{"formula": "CoNiSi2", "sg": "No. 4", "xc": "r2SCAN+rVV10", "calculated band gap [eV]": 0.00}